Computed values

* W(110) (bare) against a-Si3N4 terminated by NH2 at 4.3 per nm² and NH at 4.3 per nm², initial uptake of methoxo(methyl)bis(methylcyclopentadienyl)hafnium after the inhibitor butanal (100 Pa; a full layer wherever it stays), P_prec = 10 Pa: transition-state theory on optB88-vdW//r2SCAN+rVV10 (no better than guessing on published processes) (remark: r2SCAN+rVV10 missed its lab check on sticking probabilities; first steps on ideal surfaces, not a film's selectivity; one patch of a glass that a learned potential made; the slab has a lower form; this approach missed its lab check on selectivity; uptake on W(110) may be too high) log10 of the uptake rate on W(110) over that on Si3N4 (150 °C) -12.3, log10 of the uptake rate on W(110) over that on Si3N4 (250 °C) -9.8, log10 of the uptake rate on W(110) over that on Si3N4 (350 °C) -8.1